Simulation summary

When the junction between Ba0.5Pb0.5Hf0.5Sn0.5O3 and SrZr0.75Hf0.25O3, coherently strained to (001)-oriented Ca0.5Pb0.5HfO3 is calculated with a dielectric-dependent hybrid + SOC (remark: this method failed a lab check: barrier for electrons), the electron barrier from the first layer into the second is 0.841 eV.
We ran r2SCAN+rVV10 on the hexagonal Ru(0001)/orthorhombic PbO(100) interface and found that its shortest distance across is 2.72 Å and its interface dipole is 1.88 eV.
When the cubic KCl(110)/trigonal GeO2(10-11) interface is calculated with r2SCAN+rVV10, the shortest distance across is 2.20 Å.
We ran r2SCAN+rVV10 on α-strontium monoaluminate and found that its shear modulus is 49 GPa and its Young's modulus is 124 GPa.